First-principles data

harmonic transition-state theory on RPBE//rev-vdW-DF2 gives *MoO(HCl)(NH)Cl$_{2}$ → *MoO(NH)Cl$_{2}$ + *HCl on β-Mo$_{2}$N(001) (Mo/N-terminated) (remark: a lower minimum than the products' lies just after the saddle; only an estimate, as no saddle converged) a 300 °C reverse rate constant per site at unit coverages, log10(k/s⁻¹) of 12.9.
r²SCAN+rVV10 predicts that polar o-Hf$_{0.5}$Zr$_{0.5}$O$_{2}$ with 6.25% of the cations replaced by Gd and 1.56% of the O sites left vacant as compensation (in-plane cell vectors of the polar phase's (001) plane scaled by -2% biaxial strain, own orientation of lowest energy, one special quasi-random Hf$_{15}$Zr$_{15}$Gd$_{2}$O$_{63}$ cell) has an average effective coordination number of O of 3.4 and a d$_{mean}$(O), bond length of 2.138 Å.
LDA on r²SCAN+rVV10 geometries predicts that a free-standing ZrO$_{2}$ slab (parent phase: polar orthorhombic Pca21, orientation: (110), cation layers: 8) (c as polar axis, both surfaces N-substituted, each with 1 × 2 N replacing 1 × 3 O per 37 Å²) (remark: not checked against measurements) has a γ$_{surf}$ (mean of both faces, relative to the crystal and free NH3 and H2O at 0 K) of 3.69 J/m^2, an E$_{rel}$ w.r.t. bulk monoclinic P21/c, NH$_{3}$(g) and H$_{2}$O(g) at 0 K of 1111.0 meV per cation, a parent-crystal ΔE vs. bulk monoclinic (P21/c) of 40.1 meV per cation, an energy to replace 3 O of the bare film with 2 N, using NH$_{3}$ and producing H$_{2}$O (negative if favored) of 4.571 eV and an absolute difference in E$_{vac}$ between the top and bottom surfaces of 0.01 eV.
RPBE//rev-vdW-DF2 gives CH$_{2}$C(O)CHNCH on Cu(111) (remark: the same calculation in rev-vdW-DF2 missed its lab check) a formation energy relative to CH$_{4}$(g), NH$_{3}$(g), H$_{2}$O(g) and H$_{2}$(g) of 8.87 eV.
rev-vdW-DF2//r²SCAN+rVV10 gives the reaction O-H* + O-Hf(NMe2)3* → (O)2Hf(NMe2)2* + HNMe2 (later ligand exchange; following O-H* + Hf(NMe2)4 → O-Hf(NMe2)3* + HNMe2; the grafted Hf is bonded to two O of the surface) on monoclinic HfO$_{2}$($\bar{1}$11) with hydroxyl coverages of 2.3 OH/nm² (terminal) and 2.3 OH/nm² (bridging) (1.31 nm² supercell) (remark: not checked against measurements) an energy of reaction to the separated products of 1.58 eV, an energy change of reaction to the separated products at the most favorable site identified of 0.95 eV, a reaction energy with products still adsorbed of 0.52 eV and a desorption energy of the gaseous product of 1.06 eV.
PBE0-D3(BJ)//ωB97X-D3(BJ) gives Cl atom loss from gaseous AsCl$_{2}$(NCO) to form AsCl(NCO) (remark: not checked against measurements) a bond dissociation energy D_0 of 3.17 eV.
scalar-relativistic MP2 predicts that a neutral Rb atom interacting with a neutral La atom in vacuum (lowest state found, head-on (180° c.m. scattering), c.m. energies) (remark: not checked against measurements) has a minimum interatomic separation R$_{min}$ in a collision at 1000 eV of 0.701 Å and a minimum interatomic separation R$_{min}$ in a collision at 3000 eV of 0.4959 Å.
r2SCAN meta-GGA predicts that an In atom (bonded to 6 O at 2.12 to 2.34 Å) (the higher in coupling of 2 such) in amorphous In-Zn-O with In:Zn = 1:1 (sample 4, generated by quenching, no defect introduced) (remark: such values missed their lab check, which had only other elements; a learned potential made the glass; the sign means little, as η is near 1) has a ¹¹⁵In NMR quadrupolar coupling parameter C_Q of 197 MHz and an asymmetry parameter η of the electric field gradient tensor of 0.91.
RPBE on rescaled r²SCAN geometries predicts that a freestanding [2$\bar{1}$$\bar{1}$0]-oriented nanowire, 2.12 nm in diameter, of Os (space group P6$_{3}$/mmc, No. 194) (69 atoms/cell) has a DOS at E$_{F}$ of 0.893 states/(eV atom).
B3LYP-D4/C-PCM gives the second transition state in the aqueous cleavage of the Si-O bond of Si(OH)3-OH by acid hydrolysis with H3O⁺ (3 further explicit waters, etchant at 1 mol/L, associative path; at this point: Si-O breaks and H transfer) a r(Si–O_leaving) of 2.028 Å and a modulus of the imaginary frequency ω$_{i}$ of 478 cm⁻¹.
PBE0-D3(BJ)//ωB97X-D3(BJ) gives the electron-induced dipolar dissociation of gaseous CrBr$_{2}$ into Br⁻ and CrBr⁺ (remark: not checked against measurements) a thermodynamic energy threshold E$_{thr}$ at 0 K of 8.16 eV.
r²SCAN+rVV10 predicts that N in place of O at the 180° domain wall on (110) in polar orthorhombic (Pca21) Hf0.5Zr0.5O2 (with the tetragonal pattern reversed and the polar layers in register, cations ordered in planes that alternate along c, charge -1, defect at (0.25, 0.75, 0.25) of the non-polar parent's cell, 3-fold O site, one defect per 74 Å² of wall, wall moving with oxygen crossing the cation plane) (remark: not checked against measurements; depends on the cell's width) has a domain-wall propagation barrier in the absence of the defect, at equal wall area of 0.245 eV.
r2SCAN meta-GGA predicts that the Σ5 (210)[001] symmetric tilt grain boundary in diamond-cubic Ge (remark: not checked against measurements) has a work of separation of the interface of 2.04 J/m^2.
r²SCAN with semicore states gives an O atom (bonded to 2 In and 1 Ga at 1.93 to 2.20 Å) in InGaZnO$_{4}$ with an amorphous structure (sample 4, generated by quenching, no defect introduced) (remark: such values missed their lab check; a learned potential made the glass) a NQCC C_Q for ¹⁷O of 4.40 MHz.
PBEsol on rescaled r²SCAN geometries gives C trapped at a vacancy of Al in TiAl3 (space group I4/mmm) (the lowest of the inequivalent Al sites, C next to 2 Ti and 3 Al, including the vacancy's formation, C taken from CH4 with release of H2, removed Al referred to the pure element) (remark: not checked against measurements) an energy of solution ΔE$_{sol}$ (ZPE not included) of 3.79 eV and an E$_{sol}$ incl. r2SCAN ZPE of 3.25 eV.
HSE06//r²SCAN+rVV10 predicts that the reaction O(surface) + 2 HCl(g) → 2 Cl(surface) + H2O(g) on initially bare rutile TiO2(110), after replacing 3.5 O per nm² by 2 Cl each (1.15 nm² cell) (remark: not checked against measurements; sensitive to the slab's thickness) has a coverage-averaged reaction energy, 0 → this coverage of -0.57 eV and a mean reaction energy between 2.6 nm⁻² and this coverage of -0.07 eV.